Computed values

an isolated slab with 8 metal-atom layers built from bulk P42/nmc ZrO2 in the (101) orientation (Miller indices refer to a 3.6 × 3.6 × 5.2 Å cell, 4 O per 45 Å² cell on each surface replaced by 2 F each) was studied in r2SCAN+rVV10 (remark: not checked against measurements; it may have no barrier to the lower form; only metastable), where its layer-averaged bond length for cation layer 1 (layer 1 at the face with the higher vacuum level) equals 2.108 Å, its layer-averaged bond length for cation layer 2 (layer 1 at the face with the higher vacuum level) equals 2.141 Å, its layer-averaged bond length for cation layer 3 (layer 1 at the face with the higher vacuum level) equals 2.151 Å, its layer-averaged bond length for cation layer 4 (layer 1 at the face with the higher vacuum level) equals 2.154 Å, its layer-averaged bond length for cation layer 5 (layer 1 at the face with the higher vacuum level) equals 2.153 Å and its layer-averaged bond length for cation layer 6 (layer 1 at the face with the higher vacuum level) equals 2.138 Å.

Within r2SCAN+rVV10, an isolated slab with 5 metal-atom layers built from bulk P42/nmc HfO2 in the (101) orientation (indices for (a, b, c) = (3.6, 3.6, 5.2) Å, 6 H2O(ads) per 45 Å² on each side) (remark: not checked against measurements) is found to have an average nearest-neighbour bond length in cation plane 1 counted inwards from the surface (mean of upper and lower faces) of 2.116 Å, an average nearest-neighbour bond length in cation plane 2 counted inwards from the surface (mean of upper and lower faces) of 2.138 Å and an average nearest-neighbour bond length in cation plane 3 counted inwards from the surface (mean of upper and lower faces) of 2.138 Å.

an isolated slab with 2 metal-atom layers built from bulk P42/nmc Hf0.5Zr0.5O2 in the (101) orientation (4 H2O adsorbed on each side of the slab per 45 Å² cell, Hf and Zr on alternating planes, indexed to a 3.6 × 3.6 × 5.2 Å bulk cell) was studied in r2SCAN+rVV10 (remark: not checked against measurements), where its average nearest-neighbour bond length in cation plane 1 counted inwards from the surface (mean of upper and lower faces) equals 2.117 Å.

a free-standing (110) film of 8 cation layers cut from cubic (fluorite, Fm-3m) CeO2 (with 1 × (O replaced by 2 Cl) on each face per 42 Å² cell) was studied in r2SCAN+rVV10 (remark: not checked against measurements), where its average nearest-neighbour bond length in cation plane 1 counted inwards from the surface (mean of upper and lower faces) equals 2.338 Å, its average nearest-neighbour bond length in cation plane 2 counted inwards from the surface (mean of upper and lower faces) equals 2.352 Å, its average nearest-neighbour bond length in cation plane 3 counted inwards from the surface (mean of upper and lower faces) equals 2.351 Å and its average nearest-neighbour bond length in cation plane 4 counted inwards from the surface (mean of upper and lower faces) equals 2.349 Å.

a freestanding AlN thin film with (0001) orientation and 6 cation layers derived from the wurtzite structure (P63mc) (2×2 slab model with a 33 Å² cross section, Cl⁻/H⁺ added to the positive/negative side, 2 per side) was studied in r2SCAN+rVV10 (remark: not checked against measurements), where its avg. bond length (cation layer no. 1 from the +P surface) equals 1.925 Å, its avg. bond length (cation layer no. 2 from the +P surface) equals 1.866 Å, its avg. bond length (cation layer no. 3 from the +P surface) equals 1.868 Å, its avg. bond length (cation layer no. 4 from the +P surface) equals 1.870 Å, its avg. bond length (cation layer no. 5 from the +P surface) equals 1.868 Å and its avg. bond length (cation layer no. 6 from the +P surface) equals 1.858 Å.

Within r2SCAN+rVV10, a free-standing β-Ga2O3 (010) slab (C2/m phase) with 10 cation layers (pristine surface, indexed using lattice parameters 12.2, 3.0 and 5.8 Å) (remark: not checked against measurements) is found to have an average nearest-neighbour bond length in cation plane 1 counted inwards from the surface (mean of upper and lower faces) of 1.921 Å, an average nearest-neighbour bond length in cation plane 2 counted inwards from the surface (mean of upper and lower faces) of 1.897 Å, an average nearest-neighbour bond length in cation plane 3 counted inwards from the surface (mean of upper and lower faces) of 1.930 Å, an average nearest-neighbour bond length in cation plane 4 counted inwards from the surface (mean of upper and lower faces) of 1.930 Å and an average nearest-neighbour bond length in cation plane 5 counted inwards from the surface (mean of upper and lower faces) of 1.930 Å.

the 6-cation-layer brookite TiO2(100) slab in vacuum (indices for (a, b, c) = (9.2, 5.4, 5.1) Å, 3 HF(ads) per 28 Å² on each side) was studied in r2SCAN+rVV10 (remark: not checked against measurements), where its average nearest-neighbour bond length in cation plane 1 counted inwards from the surface (mean of upper and lower faces) equals 1.903 Å, its average nearest-neighbour bond length in cation plane 2 counted inwards from the surface (mean of upper and lower faces) equals 1.943 Å and its average nearest-neighbour bond length in cation plane 3 counted inwards from the surface (mean of upper and lower faces) equals 1.943 Å.